Simulation summary

With DFT (r2SCAN), we obtain for Fe at the Σ3 (112)[11̄0] symmetric tilt grain boundary of bcc Mo (substituting on the most compressed Mo site, one solute atom per 0.73 nm²) (remark: this method missed its lab check) an energy change on moving the solute from a substitutional site in bulk Mo to the segregation site of 0.07 eV.